When interstitially incorporated Be in amorphous Ti₃₅Al₁₅N₅₀ (relaxed from the largest voids, site-averaged) is calculated with r²SCAN (remark: a learned potential made the glass), the magnetic moment of Be (at the easiest hop's saddle) is 0 μB and the distance from Be to its nearest atom (at the easiest hop's saddle) is 1.66 Å.

We ran r²SCAN on interstitially incorporated Be in amorphous WSi₂ (relaxed from the largest voids, site-averaged) (remark: a learned potential made the glass) and found that its magnetic moment of Be (at the easiest hop's saddle) is 0 μB and its distance from Be to its nearest atom (at the easiest hop's saddle) is 2.22 Å.